First-principles data

Within HLE16, K2SrSnS4 in No. 121 is found to have a m_e* of 1.16 m_0.